Ga7AlSe5S3 [P3m1], +2.25% shear strain between [1-100] and [11-20] / HSE06+D3 / average nearest-neighbor distance ⟨dNN⟩: 2.399 Å / shortest Se–X distance (X in the first shell): 2.417 Å / distance from selenium to the furthest atom in its first coordination sphere: 2.445 Å
Ca2VO4 [I4/mmm], on the lattice of Sr2VO4 / DFT-r2SCAN / average nearest-neighbor distance ⟨dNN⟩: 2.093 Å / mean distance between the calcium site and the 9 closest atoms: 2.657 Å
Li12As2BiP [Imm2, No. 44], -3.6% [010] uniaxial strain, lateral dimensions fixed / DFT-r2SCAN / average nearest-neighbor distance ⟨dNN⟩: 2.499 Å / shortest Bi–X distance (X in the first shell): 2.650 Å / distance from bismuth to the furthest atom in its first coordination sphere: 2.922 Å
MnP-type molybdenum monoarsenide, under +4.5% shear between [001] and [010] / DFT-r2SCAN / average nearest-neighbor distance ⟨dNN⟩: 2.537 Å / shortest Mo–X distance (X in the first shell): 2.537 Å / distance from molybdenum to the furthest atom in its first coordination sphere: 2.687 Å
SnSeTe [I212121, No. 24], constrained to the GeSeTe lattice / DFT-HSE06 / average nearest-neighbor distance ⟨dNN⟩: 2.597 Å / mean distance between the tin site and the 4 closest atoms: 2.628 Å
CrV2MoN4 [P-3m1, No. 164], (0001) biaxial strain, ε∥ = +2%, ε⊥ = 0 / DFT-r2SCAN / average nearest-neighbor distance ⟨dNN⟩: 2.088 Å / shortest V–X distance (X in the first shell): 2.074 Å / distance from vanadium to the furthest atom in its first coordination sphere: 2.076 Å
VW3N5 [Cm], on the lattice of Nb3VN5 / DFT-r2SCAN / average nearest-neighbor distance ⟨dNN⟩: 2.062 Å / mean distance between the tungsten site and the 6 closest atoms: 2.144 Å
Ga2Al5P4As3 [R3m, No. 160], (10-10) biaxial strain, ε∥ = +1.5%, ε⊥ = 0 / DFT-HSE06 / average nearest-neighbor distance ⟨dNN⟩: 2.413 Å / shortest As–X distance (X in the first shell): 2.440 Å / distance from arsenic to the furthest atom in its first coordination sphere: 2.488 Å